crystal	system	theory	remark	thermochemical reaction threshold ΔE(0 K) [eV]
gas-phase dipolar dissociation e⁻ + GaH → Ga⁺ + H⁻ + e⁻	-	r2SCAN-D4//ωB97X-D3(BJ)	not checked against measurements	8.22
gas-phase electron-impact dissociative ionization e + SiFClBrI → SiFClI⁺ + Br + 2e	-	CCSD(T)//ωB97X-D3(BJ)	not checked against measurements	11.68
gas-phase dissociative attachment (e + SbH2(SH) → SH⁻ + SbH2)	-	CCSD(T)//ωB97X-D3(BJ)	not checked against measurements	0.22
gas-phase dissociative ionization e⁻ + AlH3(NCMe) → AlH3⁺ + MeCN + 2 e⁻	NCMe: acetonitrile	CCSD(T)//ωB97X-D3(BJ)	not checked against measurements	11.32
gas-phase dissociative attachment (e + SiCl2(NH2)2 → NH2⁻ + SiCl2(NH2))	-	PBE0-D3(BJ)//ωB97X-D3(BJ)	not checked against measurements	4.02
gas-phase dissociative electron attachment e⁻ + Sn(tBu) → Sn + tBu⁻	-	CCSD(T)//ωB97X-D3(BJ)	not checked against measurements; an atom's spin-orbit lowering may be too small	1.85
electron-attachment-induced fragmentation of gaseous S(OH) into OH⁻ and a neutral sulfur atom	-	ωB97M-V//ωB97X-D3(BJ)	not checked against measurements	1.67
gas-phase dissociative electron attachment e⁻ + RuMe → Ru + CH3⁻	-	CCSD(T)//ωB97X-D3(BJ)	not checked against measurements; an atom's spin-orbit lowering may be too small	2.18
neutral loss of CO on electron ionization of gaseous W(CO)5(N2) (products: W(CO)4(N2)⁺ + CO + 2 e⁻)	-	PBE0-D3(BJ)//ωB97X-D3(BJ)	not checked against measurements	10.16
gas-phase dissociative electron attachment e⁻ + Se(NMe2)2 → Se(NMe2) + NMe2⁻	-	B2GP-PLYP-D3(BJ)//ωB97X-D3(BJ)	not checked against measurements	1.31
the gas-phase dissociative ionization e⁻ + Ir(N2) → Ir + N2⁺ + 2 e⁻	-	CCSD(T)//ωB97X-D3(BJ)	not checked against measurements	16.46
dissociative electron attachment to gas-phase IrO2Br2 yielding Br⁻ and IrO2Br	-	ωB97M-V//ωB97X-D3(BJ)	not checked against measurements	-2.43
gas-phase ion-pair formation e⁻ + Rh(Me-amd)(CO)2 → Rh(Me-amd)(CO)⁻ + CO⁺ + e⁻	Me-amd: N,N'-dimethylacetamidinato	PBE0-D3(BJ)//ωB97X-D3(BJ)	not checked against measurements	15.17
reaction Hf(NCO)2(g) + e⁻ → Hf(NCO)⁻(g) + NCO(g)	-	CCSD(T)//ωB97X-D3(BJ)	not checked against measurements	4.89
gas-phase ion-pair formation e⁻ + TeMe(vinyl) → Te(vinyl)⁻ + CH3⁺ + e⁻	-	ωB97M-V//ωB97X-D3(BJ)	not checked against measurements	10.04
gas-phase dissociative electron attachment e⁻ + InH(NMe2)2 → In(NMe2)2 + H⁻	-	B2GP-PLYP-D3(BJ)//ωB97X-D3(BJ)	not checked against measurements	2.35